Simulation summary

Compound	Space group	Case	Theory	Remark	Result
a-In-Ga-O (cation ratio In:Ga = 1:5)	-	O atom (bonded to 1 In and 2 Ga; 2.68 Å from the defect) at an O vacancy (charge +2; the missing O was bonded to 1 In and 2 Ga; nearest metals Ga at 2.4 Å, Ga at 2.6 Å, In at 2.6 Å, In at 3.0 Å and Ga at 3.1 Å)	HSE06 on r2SCAN geometries	such values missed their lab check; a learned potential made the glass; includes a lasting rearrangement of the glass	nuclear quadrupole coupling constant C_Q of ¹⁷O 5.77 MHz
amorphous Ni36Al54N10	-	melt-quenched, atoms at rest	LDA + Kubo-Greenwood on PBEsol geometries	the same calculation in r2SCAN missed its lab check on glasses; a learned potential made the glass	ρ(T → 0) 180 micro-ohm cm
hydroxylated m-HfO2(-111) with 2.3 terminal OH, 2.3 bridging OH and 2.3 H2O per nm²	-	N atom (in C8H24N4Ta; bonded to 2 C and Ta; one of 3 alike) of the adsorbed product of the step O-H* + Ta(NMe2)5 → O-Ta(NMe2)4* + HNMe2, adsorbed at an areal density of 0.76/nm²	PBEsol ΔSCF on r2SCAN+rVV10 geometries	its lab check passed, but had no case like this; the product may have lower forms	N 1s binding energy (referenced to the vacuum level of the adsorbate-free surface, calibrated to one measured line) 402.79 eV
zinc blende InP	F-43m, no. 216	pair made of a P vacancy and S replacing P (VP–SP), charge +1, spin 1/2, about C1 symmetry, nucleus: In with 3 P at 2.56 to 2.60 Å and 1 In at 3.22 Å, with the most spin	PBEsol on HSE06 geometries	this charge is never the stable one; the isotropic part lacks core polarization	¹¹⁵In isotropic hyperfine constant 1698 MHz; anisotropic ¹¹⁵In hyperfine interaction constant b (A∥ = a + 2b) 72.6 MHz
interstitial sulfur just below the tungsten (110) surface	-	most stable subsurface site at depths of 2.15 to 4.3 Å, 1.8 S per nm²	RPBE on rescaled rev-vdW-DF2 geometries	the same calculation in rev-vdW-DF2 missed its lab check on pure metals; metastable, as a structure with a displaced host atom lies over 1 eV lower	S incorporation energy referenced to gaseous H2S minus H2 (negative means exothermic) 6.52 eV; ΔE relative to on-surface S 9.18 eV
amorphous In-Ga-Zn oxide (In:Ga:Zn = 3:1:1)	-	Ga atom (bonded to 4 O; 3.60 Å from the defect) at an O vacancy holding one H (charge +1; as H on metal; the missing O was bonded to 2 In and 2 Zn; nearest metals Zn at 1.7 Å, Zn at 1.8 Å, In at 2.5 Å, In at 2.7 Å and Zn at 3.6 Å)	r2SCAN	such values missed their lab check; a learned potential made the glass	⁷¹Ga quadrupole coupling C_Q (eQV_zz/h) 11.1 MHz; ηQ 0.73
α-cristobalite SiO2(101) with 4.9 F per nm²	-	ligand transfer F* + WCl6 → Cl* + WFCl5, which hands Cl to a top Si atom (originally bonded to 3 O and 1 F), 1.63 nm² cell	r2SCAN+rVV10	this method missed its lab check on barriers	intrinsic activation energy (relative to the adsorbed reactant) 1.88 eV; ETS relative to the separated reactants 1.44 eV; reverse activation barrier relative to the adsorbed products 1.61 eV; overall activation barrier including product desorption (maximum energy increase from any state to a subsequent one) 1.88 eV
cubic Y2O3	Ia-3, no. 206	pair made of Si replacing Y and Hf replacing Y (SiY–HfY), lowest formation energy configuration for each q	r2SCAN	the supercell may bias an open shell's anisotropy; not checked against measurements	lowest (most negative or least positive) strain derivative of the formation energy among defect orientations, (001) biaxial tension, charge state -1, Fermi level at the valence band maximum -64 meV/%; maximum dE_f/dε over defect orientations for biaxial tensile strain in the (001) plane, q = -1, EF at the VBM 95 meV/%; lowest slope of formation energy vs. tensile strain among defect orientations, uniaxial stress along [110], charge -1, Fermi level at the valence band maximum -45 meV/%; strain coefficient of the formation energy (tension positive) for uniaxial loading along [110] with free lateral relaxation, most positive over orientations, charge -1, Fermi level at EV 103 meV/%
MoO2Cl2(ads) → MoO2Cl(ads) + Cl(ads) on Mo(321) at an Al precoverage of 5.4 nm⁻²	-	cell cross-section 1.11 nm^2	rev-vdW-DF2	this method missed its lab check on clean surfaces' barriers; it may split as it lands	forward activation barrier from the adsorbed reactant 0.54 eV
c-BAs	-	pair made of an As-on-B antisite and an As-on-B antisite (AsB–AsB), lowest formation energy configuration for each q	r2SCAN	not checked against measurements	lowest principal value of the force dipole tensor at defect charge q = +1, Fermi level at the top of the valence band (positive when it dilates the crystal) 20.8 eV; middle principal elastic dipole moment at charge +1, Fermi level at VBM (sign convention: positive expands the crystal) 32.4 eV; highest elastic dipole principal value for the defect with charge +1, Fermi level at the top of the valence band (expansion positive) 37.9 eV
dissociation of adsorbed HI into adsorbed H and I on Al-terminated Al3Ta(110) precovered with 6.5 I per nm²	-	cell cross-section 1.4 nm^2	harmonic transition-state theory on RPBE//rev-vdW-DF2	the surface itself rearranges; the layer rearranges into a lower form than its reference; the layer rearranges into a higher form than its reference, and a lower one may exist; an adsorbed state may be short-lived; the layer has a lower arrangement that the search missed; the products may have a lower form, or attract	log10 of the site-normalized backward rate constant in s⁻¹ at unit coverages, 300 °C 6.2
TiN	Fm-3m, no. 225	ordered alloy with scandium at a site fraction x = 1/8 on the titanium sublattice, neutral Ti7ScN8 cell of symmetry Fm-3m, in tension along [100], other stresses relaxed	PBEsol	-	tensile Cauchy stress σ at a strain of 15% 34.6 GPa; tensile Cauchy stress σ at a strain of 17.5% 33.9 GPa
beta-Ga2O3	C2/m, no. 12	pair made of Zn replacing Ga and Li replacing Ga (ZnGa–LiGa), charge 0, spin 1/2, on the Ga site with 4 O at a mean 1.84 Å and the Ga site with 4 O at a mean 1.84 Å, about C1 symmetry, nucleus: Ga with 6 O at 1.96 to 2.09 Å, 3.28 Å from the atom with the most spin	r2SCAN on HSE06 geometries	the isotropic part lacks core polarization; in a test radical the isotropic part was over 25% off the all-electron value	Fermi contact term for ⁶⁹Ga -33.8 MHz; dipolar hyperfine coupling T(⁶⁹Ga) (A∥ = A_iso + 2T) -0.30 MHz
a shorted capacitor of polar (Pca21) Hf0.5Zr0.5O2 (001) between Ti-ended TiN(111) electrodes	-	8 cation planes thick, ordered alloy, rock-salt TiN strained to fit the film, abrupt single-domain model, polarization counted from cubic fluorite, with W in place of all the outermost cations and 1 O added for each outermost cation at its top interface, polarized toward the top interface	HSE06 band edges on the r2SCAN+rVV10 line-up	this method missed its lab check; sensitive to spin	electron injection barrier at the electrode from which the polarization points away 1.50 eV; n-type Schottky barrier with polarisation pointing towards the interface 2.67 eV; φBp at the interface where P points from the electrode into the film 4.33 eV; hole Schottky barrier height with polarization pointing toward the interface 3.15 eV
clean β-Si3N4(0001) surface	-	surface N atom (bonded to H and 2 Si; 0.3 Å below the adsorbate-free surface's top heavy atom) beside reacted dicobalt hexacarbonyl tert-butylacetylene (split into C12H9Co2O6 (on N and Si) and H (on N)), adsorbed at an areal density of 0.67/nm²	PBEsol ΔSCF on r2SCAN+rVV10 geometries	its lab check passed, but had no case like this; the surface is metastable, as it has a lower form; other products may be lower	N 1s binding energy (referenced to the vacuum level of the adsorbate-free surface, calibrated to one measured line) 404.25 eV; XPS chemical shift of N 1s from the substrate component 1.44 eV
Ta	Im-3m	interstitial Li	optB86b-vdW on r2SCAN geometries	not checked against measurements	Li defect formation energy (reference: elemental bulk Li) 4.14 eV
the reaction RuCp2* → Ru(cyclo[CCHCHCHCH])(Cp)* + H* on Ru(10-15) precovered with 8.9 NH per nm²	-	1.69 nm² cell	r2SCAN+rVV10//rev-vdW-DF2	the same calculation in rev-vdW-DF2 missed its lab check on clean surfaces' barriers; any barrier to entering the layer is left out	TS energy vs. gas-phase reactant -0.38 eV
initially bare Si(100), with buckled dimers (p(2×2)), then modified (added HCl: 5.1 per nm²)	-	recoil ejection of H from the surface, kick along the outward normal to the H atom, which has 1 H-Si bond to the surface and lies 0.81 Å below the highest atom, 1.18 nm² cell at 0 K	r2SCAN	Bader's method divides the host's own bonds unreliably	pre-recoil average Bader net charge of the silicon atoms bonded to it 1.39 e
gaseous IrH2(SiH3)(PF3)3	-	-	ωB97X-D3(BJ)	-	dipole moment μ 1.65 D
ZrN	Fm-3m, no. 225	Sb diffusion via vacancies, at a Zr lattice site with a paired Zr vacancy, rich limits bounded by the pure elements or by spontaneously forming vacancies, no competing compounds included	optB86b-vdW on r2SCAN geometries	the same calculation in r2SCAN missed its lab check; diffusion in real samples may be far faster	diffusion activation energy at the equilibrium vacancy concentration under Zr-rich conditions 6.65 eV; diffusion activation energy at the equilibrium vacancy concentration under N-rich conditions 3.83 eV
perovskite CaTiO3 with 1 Bi and 1 Li both substituting for Ca per 8 formula units	-	0 K clamped monodomain response, lowest-energy atomic arrangement found, zero-stress geometry in Pm, axes apc ≤ bpc ≤ cpc	LDA	the same calculation in r2SCAN+rVV10 missed its lab check; the perovskite cell's tilts and polarity may come from its cation order; the cell is polar, so this may be a frozen ferroelectric's response; r2SCAN+rVV10 overestimates undoped CaTiO3's permittivity	effective k value along a over ±1 MV/cm 113; induced polarization along the a axis at E = 1 MV/cm 9.93 μC cm⁻²; energy storage density (ESD) for a field of 1 MV/cm parallel to a 4.78 J/cm³
solid Fe(tmeda)(hfac)2	-	C2/c phase, molecular solid, 2 formula units in each primitive cell	rev-vdW-DF2	this method missed its lab check on differences between like compounds; melting and decomposition are ignored; this method overstates metal-organics' vapor pressures, on average over tenfold; a very soft mode may overstate the entropy and pressure; this functional's sublimation energies depend on the pseudopotentials	log10 vapour pressure (Pa) at 25 °C -2.0; log10 vapour pressure (Pa) at 50 °C -0.4; log10 vapour pressure (Pa) at 100 °C 2.2; log10 vapour pressure (Pa) at 150 °C 4.1; temperature at which the vapour pressure of the solid reaches 1 Torr 372 K
a single Ti adatom on bare RuAl(110)	-	-	r2SCAN+rVV10	this method missed its lab check on barriers; the program warned about an electronic state; the slab's magnetism may be an artefact	surface migration energy by the hopping mechanism, easiest direction 1.139 eV; hopping diffusion barrier E_hop along the next-easiest direction after the easiest 1.255 eV
polar orthorhombic Hf0.5Zr0.5O2 (space group Pca2₁)	-	uniform switching with polar-spacer interchange, (011) film, ε_biax = +1%, one quasirandom Hf16Zr16O64 cell	PBEsol	the same calculation in r2SCAN+rVV10 missed its lab check; real films switch at far lower fields	intrinsic coercive field from max. dE/dP along the path, forward switching 13.7 MV/cm; backward-switching intrinsic Ec, from the steepest gradient of the energy–polarization path 13.8 MV/cm
adsorbed SiHCl3 on the Si-terminated CoSi2(111) slab with a preadsorbed acac coverage of 3.4 nm⁻²	-	1.49 nm² cell, acac: acetylacetonate	RPBE//rev-vdW-DF2	the same calculation in rev-vdW-DF2 missed its lab check on clean surfaces; the layer rearranges into a lower form than its reference; the layer has a lower arrangement that the search missed	E_ads (negative if bound) 0.20 eV
Sn-doped monoclinic Hf0.5Zr0.5O2 (P21/c) with 6.25% of cation sites substituted	-	coherent with the (111) plane of the polar phase at 0% biaxial strain, in its own most stable orientation, one SQS supercell (Hf15Zr15Sn2O64)	PBEsol	not checked against measurements; the monoclinic phase is strongly distorted	energy difference from the polar Pca2_1 film, E − E_film(Pca2_1) 24.0 meV per formula unit
bixbyite-structure In2O3(111) carrying 3.4 bridging F per square nanometre after fluorination	-	recoil ejection of O from the surface, recoil of an O lying 0.63 Å below the topmost atom (3 O-In bonds to the surface) at 50° to the outward normal, random open azimuth, 1.78 nm² supercell at 0 K	r2SCAN molecular dynamics	not checked against measurements	residual outward Ek of escaped O (est., E_recoil = 7.463 eV) 0.04 eV; residual outward Ek of escaped O (est., E_recoil = 8.454 eV) 0.77 eV; residual outward Ek of escaped O (est., E_recoil = 14.09 eV) 4.48 eV
amorphous Ta2O5 with 4.7 OH per nm²	-	C atom (in C2H5Al; bonded to 3 H and C) of the adsorbed product of the step O-H* + O-AlEt2* → (O)2AlEt* + C2H6 (earlier: AlEt3 monomer binds at O-H and loses Et as C2H6), coverage 0.79 per nm²	r2SCAN ΔSCF on r2SCAN+rVV10 geometries	not checked against measurements; one small patch, and a learned potential made the glass; the surface is metastable, as it has a lower form; the product may have lower forms	C 1s XPS chemical shift vs. C bonded to 3 H and one C in gaseous triethylaluminium -1.29 eV; initial-state contribution to the C 1s core-level shift relative to C bonded to 3 H and C in gaseous AlEt3 -0.25 eV; screening contribution to the C 1s CLS with respect to C bonded to 3 H and C in AlEt3(g) -1.04 eV
cubic boron nitride	-	Cu replacing B, μ_tot(q = -1) = 1 μB, μ_tot(q = -2) = 0 μB	HSE06	such barriers missed their lab check, and real ones can be far lower	classical electron trapping barrier from configuration-coordinate potential energy curves, defect charge -1 before capture 1.40 eV; Marcus electron-capture barrier, q = -1 1.43 eV
polar orthorhombic (Pca21) Hf0.75Zr0.25O2 with Ti on 3.12% of the cation sites	-	stress-free, one quasi-random Hf23Zr8TiO64 cell	r2SCAN+rVV10	-	average Bader charge of Ti 2.36 e; average Bader charge of Hf 2.73 e; average Bader charge of Zr 2.69 e; average Bader charge of O -1.36 e
clean Ir(111)	-	ordered monolayer of the alcohol C8H18O (R-OH → RO* + ½ H2, R = octyl), 1-molecule cell, 5.24 molecules/nm²	optB88-vdW on rev-vdW-DF2 geometries	this kind of calculation missed its lab check; such changes were mostly too negative; noisy by about 0.05 eV	ΔΦ -1.28 eV
clean m-ZrO2(-111)	-	ligand transfer O* + SiF4 → O-SiF3* + F*, which hands F to a top Zr atom (originally bonded to 6 O), 1.33 nm^2 surface supercell	HSE06-D3(BJ)//r2SCAN+rVV10	not checked against measurements; the ligand ends on another atom	ΔE_rxn (separated reactants → product, most favourable site found) -2.11 eV